First-principles data

## BaSrAl2Ga2O8 (P-3, no. 147)
MACE-MPA-0 (machine-learned potential) results
remark: doubtful: the cell and its end members may not have kept one structure
mixing energy relative to BaSrAl4O8 and BaSrGa4O8 in the P-31m structure: -0.364 meV atom⁻¹